Calculated properties

NaBaUTe3 in C2/m / GGA-PBE / largest atomic moment: 2.74 μB / magnetisation: 0.00 T / size of the spin polarisation at Fermi level: 0.0 % / lead of parallel spins over the best other order: -25 meV per magnetic atom